Computed values

DD-PBE0 on HSE06 geometries run on alpha-aluminum(III) oxide [R-3c], C substituting for O adjacent to an O vacancy (CO–VO), charge -1, spin 1/2, about C1 symmetry, nucleus: Al with 4 O at 1.82 to 2.04 Å and 1 C at 1.88 Å, 3.63 Å from the atom with the most spin finished: ²⁷Al CQ = -18.1 MHz, atomic spin population (Voronoi partitioning) = 0.028 electrons
DD-PBE0 on HSE06 geometries run on wurtzite aluminium nitride [P6_3mc], C substituting for Al (CAl), charge -2, spin 1/2, about Cs symmetry, nucleus: Al with 4 N at 1.89 to 1.98 Å and 1 C at 2.13 Å, 2.13 Å from the atom with the most spin, mean of 2 alike (remark: this charge is never the stable one) finished: ²⁷Al CQ = -2.60 MHz, atomic spin population (Voronoi partitioning) = 0.013 electrons